When rhombohedral Cu<sub>2</sub>Sb<sub>3</sub> (R-3c) is calculated with r2SCAN, the ε<sub>2</sub> at 0.5 eV excluding the intraband (Drude) term is 119, the ε<sub>2</sub> at 0.75 eV excluding the intraband (Drude) term is 108, the ε<sub>2</sub> at 1 eV excluding the intraband (Drude) term is 78, the ε<sub>2</sub> at 1.25 eV excluding the intraband (Drude) term is 59, the ε<sub>2</sub> at 1.5 eV excluding the intraband (Drude) term is 44 and the ε<sub>2</sub> at 2 eV excluding the intraband (Drude) term is 21.

When tetragonal ScPt<sub>2</sub> (I4<sub>1</sub>/amd) is calculated with r2SCAN, the ρλ along the worst axis is 38.1 ×10⁻¹⁶ Ω m².

When Sr3La3MgTe8 (R-3m) is calculated with r²SCAN+rVV10, the average interband dielectric loss factor ε″ over the 800–2500 nm band is 0.47.

We ran r2SCAN on rhombohedral AgAu<sub>3</sub>Sn<sub>3</sub> (R-3) and found that its compression modulus is 65 GPa.

We ran r2SCAN on monoclinic HfZrTiNiPd<sub>3</sub>As<sub>4</sub> (Pm) and found that its ħω_p is 0.93 eV, its Fermi velocity v<sub>F</sub> (rms) is 2.44 ×10⁵ m/s, its resistivity–mean free path product (ρλ) is 149 ×10⁻¹⁶ Ω m², its min. plasma freq. is 0.73 eV, its largest intraband plasma frequency is 1.09 eV and its resistivity–mean free path product along the best axis is 105 ×10⁻¹⁶ Ω m².

When tetragonal MgPd<sub>4</sub>Zn<sub>2</sub>Sn (P4/mmm) is calculated with r2SCAN, the Pd 4d electron count per atom (filled states) is 9.5, the normalized first moment of the occupied Pd 4d projected density of states about E<sub>F</sub> is -3.41 eV, the Zn 3d electron count per atom (filled states) is 10, the normalized first moment of the occupied Zn 3d projected density of states about E<sub>F</sub> is -7.57 eV, the Sn 5s electron count per atom (filled states) is 1.4 and the normalized first moment of the occupied Sn 5s projected density of states about E<sub>F</sub> is -8.53 eV.

We ran r²SCAN+rVV10 on monoclinic K<sub>2</sub>Sc<sub>2</sub>PaSe<sub>6</sub> (C2/m) and found that its effective mass of electrons at an angle of 9° to the crystallographic a axis is 1.0 m0, its electron mass parallel to the b-axis is 1.5 m0 and its electron effective mass along a direction 9° from the reciprocal axis c* is 1.9 m0.

When rhombohedral La<sub>4</sub>ZnAl<sub>2</sub> (R-3m) is calculated with r2SCAN, the ħω_p is 2.53 eV, the Fermi velocity v<sub>F</sub> (rms) is 2.81 ×10⁵ m/s, the resistivity–mean free path product (ρλ) is 22.9 ×10⁻¹⁶ Ω m², the min. plasma freq. is 2.42 eV, the largest intraband plasma frequency is 2.59 eV and the resistivity–mean free path product along the best axis is 21.8 ×10⁻¹⁶ Ω m².

When orthorhombic ScZnIn<sub>2</sub> (Cmcm) is calculated with r2SCAN, the ε<sub>2</sub> at 3 eV excluding the intraband (Drude) term is 16 and the ε<sub>2</sub> at 5 eV excluding the intraband (Drude) term is 7.3.

When Sc2AsSe (P63/mmc) is calculated with r2SCAN, the L* is 62, the CIELAB red-green coordinate a* is -1, the CIE b* is 0.00 and the chroma in the CIE L*a*b* colour space is 1.

When double perovskite Cs2NaBiBr6 is calculated with r²SCAN+rVV10, the VB1–VB2 splitting is 0.21 eV.

We ran r2SCAN on BaEuAl4O8 (P-31m) and found that its Al 3p electron count per atom (filled states) is 0.7, its occupied Al 3p band center relative to the valence band maximum is -7.79 eV, its O 2p electron count per atom (filled states) is 5.2 and its occupied O 2p band center relative to the valence band maximum is -6.79 eV.